Crystal; Case; Theory; Remark; Result
the Σ53 (6-41)[11-2] symmetric tilt grain boundary in CsCl-type IrAl; -; PBEsol + SOC + Landauer transport; "the same calculation in r2SCAN missed its lab check on pure metals' clean boundaries; may not be converged"; "RA 8.03 fΩ m²; mean electron reflection probability 71.2 %; G/A (Landauer) 0.08867 ×10¹⁵ S/m²"
fcc copper(111) / fcc iridium(111); bottom-up sequence, lattice matching 16:13 (surface cells), largest strain 1.6%, in-plane rotation of close-packed rows 14° per successive crystal; r2SCAN + Landauer transport; "this method missed its lab check; an idealized interface"; "RA 0.579 fΩ m²; mean electron reflectivity seen from the lower Cu 31.0 %; mean reflection coefficient for electrons arriving from the top Ir layer 58.2 %; G/A (Landauer) 0.7706 ×10¹⁵ S/m²"
bcc-Nb(110)/hcp-Ru(0001) interface; bottom-up sequence, lattice matching 9:11 (surface cells), largest strain 0.1%, in-plane rotation of close-packed rows 5° per successive crystal; PBEsol + Landauer transport; "the same calculation in r2SCAN missed its lab check; an idealized interface"; "RA 0.700 fΩ m²; mean electron reflectivity seen from the lower Nb 58.0 %; mean reflection coefficient for electrons arriving from the top Ru layer 52.9 %; G/A (Landauer) 0.7925 ×10¹⁵ S/m²"
asymmetric 43.1° grain boundary (3 -15 5)/(13 -9 3) (Σ37) in fcc Cu; -; PBEsol + Landauer transport; the same calculation in r2SCAN missed its lab check; "RA 0.205 fΩ m²; mean electron reflectivity seen from the (3 -15 5) grain 18.4 %; mean electron reflectivity seen from the (13 -9 3) grain 19.6 %; G/A (Landauer) 0.9278 ×10¹⁵ S/m²"
the MnP-type NiSi(010) / 4 atomic planes of bcc Ta(110) / bcc W(110) junction; listed from the bottom up, matched at 3:11:12 surface cells, strained by up to 0.9%, each crystal's close-packed rows turned from the last one's by 7° then 29°; PBEsol + Landauer transport; "the same calculation in r2SCAN missed its lab check on sharp joins of pure metals; an idealized interface; a lower structure may exist"; "RA 3.16 fΩ m²; average electron reflection probability R from the lower NiSi side 61.8 %; mean reflection coefficient for electrons arriving from the top W layer 75.6 %; G/A (Landauer) 0.2175 ×10¹⁵ S/m²"
Σ9(771)/(-5-57)[1-10] asymmetric tilt GB in fcc Au; -; PBEsol + SOC + Landauer transport; "the same calculation in r2SCAN missed its lab check; a lower structure may exist; may depend on the cell's size"; "RA 0.403 fΩ m²; mean electron reflectivity seen from the (771) grain 28.1 %; mean electron reflectivity seen from the (-5-57) grain 23.9 %; G/A (Landauer) 0.6455 ×10¹⁵ S/m²"
the (22-43) twin boundary in WC-type WC; -; r2SCAN + Landauer transport; this method missed its lab check on pure metals' clean boundaries; "RA 8.94 fΩ m²; mean electron reflection probability 71.0 %; G/A (Landauer) 0.07941 ×10¹⁵ S/m²"
L12 Al3Sc(111) / 7 atomic planes of N-terminated rock-salt TiN(111) / L12 Al3Sc(111) junction; bottom electrode first and aligned with the top one, 1:4:1 matched surface cells, up to 2.3% strain, close-packed rows parallel; PBEsol + Landauer transport; "the same calculation in r2SCAN missed its lab check on sharp joins of pure metals; an idealized interface"; "RA 4.39 fΩ m²; mean electron reflection probability 70.5 %; G/A (Landauer) 0.1607 ×10¹⁵ S/m²"
O-decorated interface (3.3 O/nm²) between two C40 NbSi2(0001) crystals; stack order bottom → top, close-packed rows ∥; r2SCAN + Landauer transport; "this method missed its lab check on sharp joins of pure metals; an idealized interface; it has moments that may be an artifact; a lower structure may exist"; "RA 2.09 fΩ m²; mean electron reflection probability 42.0 %; G/A (Landauer) 0.2005 ×10¹⁵ S/m²"
the MnP-type NiSi(010) / 4 atomic planes of bcc Mo(110) / MnP-type NiSi(010) junction; listed from the bottom up, matched at 3:13:3 surface cells, strained by up to 3.3%, each crystal's close-packed rows turned from the last one's by 1° then 1°; PBEsol + Landauer transport; "the same calculation in r2SCAN missed its lab check on sharp joins of pure metals; an idealized interface; a lower structure may exist"; "RA 2.72 fΩ m²; mean electron reflection probability 61.6 %; G/A (Landauer) 0.2266 ×10¹⁵ S/m²"
NiSi2/C/NiSi2 stack (fluorite (111) leads, both Si-terminated, 8 C atoms/nm²); stack given from the bottom upwards, close-packed rows parallel, two leads in alignment; PBEsol + Landauer transport; "the same calculation in r2SCAN missed its lab check on sharp joins of pure metals; an idealized interface; a lower structure may exist"; "RA 2.73 fΩ m²; mean electron reflection probability 62.6 %; G/A (Landauer) 0.2288 ×10¹⁵ S/m²"
Rh/Ti/Rh sandwich with fcc (111) leads and a 7-plane hcp Ti(0001) spacer; stacking sequence from the bottom, 16:13:16 surface-cell match, coherency strain at most 1%, relative azimuthal rotation of close-packed rows between neighbours 14° then 14°, twin relationship between the leads; PBEsol + Landauer transport; "the same calculation in r2SCAN missed its lab check on sharp joins of pure metals; an idealized interface"; "RA 3.24 fΩ m²; mean electron reflection probability 87.8 %; G/A (Landauer) 0.2709 ×10¹⁵ S/m²"
MnP-type NiSi(010)/3.5 C atoms per nm²/MnP-type NiSi(010) junction; stack order bottom → top, close-packed rows ∥; PBEsol + Landauer transport; "the same calculation in r2SCAN missed its lab check on sharp joins of pure metals; an idealized interface"; "RA 1.05 fΩ m²; mean electron reflection probability 37.5 %; G/A (Landauer) 0.3558 ×10¹⁵ S/m²"
Ir-Ir contact between fcc (111) faces with interfacial F at 3.5 at/nm²; stack given from the bottom upwards, close-packed rows parallel, two leads in alignment; LAK + Landauer transport; "the same calculation in r2SCAN missed its lab check on sharp joins of pure metals; an idealized interface"; "RA 0.513 fΩ m²; mean electron reflection probability 48.8 %; G/A (Landauer) 0.9518 ×10¹⁵ S/m²"
symmetric tilt grain boundary in hcp Os with tilt axis [1-210] and grain boundary plane (10-11); -; PBEsol + SOC + Landauer transport; the same calculation in r2SCAN missed its lab check; "RA 0.389 fΩ m²; mean electron reflection probability 33.3 %; G/A (Landauer) 0.8553 ×10¹⁵ S/m²"
fcc Cu(111)/Ta-terminated NaCl-type TaN(111) (7 atomic layers)/fcc Cu(111) stack; lowest layer named first, shared in-plane supercell holding 13:9:13 surface cells, peak strain 1.5%, angle between close-packed rows across the lower interface 14°, across the upper 14°, metal on both sides oriented alike; PBEsol + Landauer transport; "the same calculation in r2SCAN missed its lab check on sharp joins of pure metals; an idealized interface"; "RA 2.08 fΩ m²; mean electron reflection probability 69.8 %; G/A (Landauer) 0.3361 ×10¹⁵ S/m²"